DFT results

elementary step SiClI<sub>2</sub>* → SiClI* + I* on the Si-terminated (011) surface of PtSi (axes b < a < c) | harmonic transition-state theory on optB88-vdW//rev-vdW-DF2 (remark: the same calculation in rev-vdW-DF2 missed its lab check on barriers; a bond is so stretched that an adsorbate may be little more than its pieces; further bonds break past the saddle) | base-10 logarithm of the forward reaction rate constant in s⁻¹ at 200 °C 12.1 | base-10 logarithm of the forward reaction rate constant in s⁻¹ at 300 °C 12.2 | base-10 logarithm of the forward reaction rate constant in s⁻¹ at 400 °C 12.3
the reaction Ru(PhEt)(chd)* + O* → Ru(cyclo[C(CHCH3)CHCHCHCHCH])(chd)* + OH* on Ru(0001) precovered with 5.0 O per nm², 1.59 nm² cell, PhEt: ethylbenzene, chd: 1,3-cyclohexadiene | harmonic transition-state theory on optB88-vdW//rev-vdW-DF2 (remark: the same calculation in rev-vdW-DF2 missed its lab check on clean surfaces' barriers; may be too fast, as any rise to the separated fragments isn't counted) | log10 of the forward rate constant in site⁻¹ s⁻¹ at 200 °C and unit coverages -0.8 | log10 of the forward rate constant in site⁻¹ s⁻¹ at 300 °C and unit coverages 1.8 | log10 of the forward rate constant in site⁻¹ s⁻¹ at 400 °C and unit coverages 3.6